Computed values

At the PBEsol level, monoclinic Na2MgZrSe4 (sodium magnesium zirconium selenide) (P2/m) shows a hole mass (harmonic mean over directions) of 0.399 m_e, a shear modulus (Hill average) of 26.32 GPa, a Young's modulus (Hill average) of 65.86 GPa, a Poisson's ratio (Hill average) of 0.251 and a longitudinal speed of sound in a polycrystal of 4.253 km/s.

At the SG4 level, orthorhombic SrMg2Se3 (strontium magnesium selenide) (Immm) shows a hole mass (harmonic mean over directions) of 0.336 m_e, a shear modulus (Hill average) of 28.91 GPa, a Young's modulus (Hill average) of 73.95 GPa, a Poisson's ratio (Hill average) of 0.279 and a longitudinal speed of sound in a polycrystal of 4.626 km/s.

At the r2SCAN-L level, orthorhombic Cu2GeS2Te (Imm2) (remark: doubtful: the gap is so narrow that the bands may be inverted) shows a hole mass (harmonic mean over directions) of 0.206 m_e.

According to r2SCAN+SOC, tetragonal AgGa4AlS8 (silver gallium aluminum sulfide) (P-42m) has a hole mass (harmonic mean over directions) of 1.301 m_e.

At the optB88-vdW level, orthorhombic IrSbTe (Pca2_1) (remark: doubtful) shows a hole mass (harmonic mean over directions) of 0.309 m_e.

According to r2SCAN, orthorhombic AgGeNO (Pmc2_1) has a hole mass (harmonic mean over directions) of 0.897 m_e and a highest zone-centre vibration of the computed cell of 899.5 cm⁻¹.

At the PBEsol level, tetragonal KNaCdTe2 (potassium sodium cadmium telluride) (I-4m2) shows a hole mass (harmonic mean over directions) of 0.410 m_e, a shear modulus (Hill average) of 4.91 GPa, a Young's modulus (Hill average) of 13.57 GPa, an elastic constant C11 of 39.42 GPa and an elastic constant C12 of 9.59 GPa.

At the WC level, orthorhombic Na2PbBr4 (sodium lead bromide) (Cmmm) shows a hole mass (harmonic mean over directions) of 1.328 m_e.

According to HISS, orthorhombic Sr3Zn2O5 (strontium zinc oxide) (Immm) (remark: doubtful) has a hole mass (harmonic mean over directions) of 1.684 m_e.

At the r2SCAN level, monoclinic NaY2AgSe4 (sodium yttrium silver selenide) (P2/m) (remark: doubtful) shows a hole mass (harmonic mean over directions) of 0.614 m_e.

According to vdW-DF, rhombohedral HgTlAs3O6 (R3) has a hole mass (harmonic mean over directions) of 1.117 m_e.

At the LDA level, orthorhombic InAl4P3As2 (Imm2) shows a hole mass (harmonic mean over directions) of 0.287 m_e, a shear modulus (Hill average) of 43.24 GPa, a Young's modulus (Hill average) of 109.8 GPa, a Poisson's ratio (Hill average) of 0.269 and a Vickers hardness (empirical estimate) of 6.529 GPa.

At the r2SCAN+D3(BJ) level, orthorhombic MgCd5HfO8 (magnesium cadmium hafnium oxide) (Immm) shows a hole mass (harmonic mean over directions) of 0.840 m_e.

At the r2SCAN level, Be4Si3CN8 (C2) shows a hole mass (harmonic mean over directions) of 1.177 m_e and a highest zone-centre vibration of the computed cell of 1050 cm⁻¹.

According to LDA, Cu2AlGaSTe3 (P1) has a hole mass (harmonic mean over directions) of 0.218 m_e.

At the MS1 level, tetragonal bismuth niobate (I4_1/amd) shows a hole mass (harmonic mean over directions) of 0.633 m_e.